Simulation summary

* Ni5SnO4(BO3)2 [Pnma, No. 62]: r2SCAN+U stiffness coefficient c44 50.8 GPa, stiffness coefficient c55 115 GPa, stiffness coefficient c66 67.0 GPa